First-principles data

Calculations on the (110) surface of ThS in Fm-3m (6.0 Å film) with LDA yield a vacuum work function of 3.31 eV. In experiments on ThS (Fm-3m), the work function is 3.4 eV (Richardson constant 100 A/cm2K2).
With HSE06@PBE, we obtain for a two-dimensional structure of boron trioxide in R-3c (thickness of 3 layers) an EA of 1.79 eV.
Calculations on a two-dimensional structure of In3GaSe4 in Pm (1-layer slab) with PBE0@PBE yield a theoretical E_g^dir of 3.079 eV.
With PBE, we obtain for Ga2AlPAs2 in Imm2 (remark: doubtful) a mean electronic dielectric constant ε_∞ of 11.80 and an orientationally averaged refractive index in the long-wavelength limit of 3.436.
With PBEsol, we obtain for F_i^× in cobalt metavanadate in C2/m (supercell of 27 atoms) a largest atomic shift in the host crystal of 0.230 Å.
With PBEsol, we obtain for InAlNSb in P3m1 an electronic density of states near the Fermi level (within about 0.2 eV) of 0.228 states/eV per atom.
With rVV10, we obtain for W_Se^× in 2H-tungsten diselenide (W-rich case, periodic cell with 24 atoms) an energy of formation of 4.84 eV.
Calculations on Sn5Si3 in P-43m with GFN1-xTB (tight binding) yield a highest Γ-point phonon frequency of the simulation cell of 354.7 1/cm and an enthalpy of mixing ΔH_mix with respect to pure Fd-3m silicon and Fd-3m tin of 147.4 meV atom⁻¹.
Calculations on a two-dimensional structure of NbSSe with GFN1-xTB (tight binding) yield an electronic density of states near the Fermi level (within about 0.4 eV) of 0.983 states/eV per atom.
Calculations on the (110) surface of MgGeP2 in I-42d (6.1 Å film) with SevenNet-0 (machine-learned potential) yield a surface energy of 0.65 J/m².
With optB88-vdW, we obtain for Cd3CoSe3S in Amm2 (remark: doubtful: it includes the strain energy of another functional's geometry) an E_f of -0.40 eV per atom.
With r²SCAN, we obtain for ZnCuAl4O8 in F-43m (remark: doubtful: it includes the strain energy of another functional's geometry) a ΔH_mix relative to CuAl2O4 (I41/amd) and ZnAl2O4 (I41/amd) of 2.655 meV atom⁻¹.